When RbNaPtS2 [Cmc2_1, no. 36] is calculated with r2SCAN, the distance to the next valence band is 0.00 eV.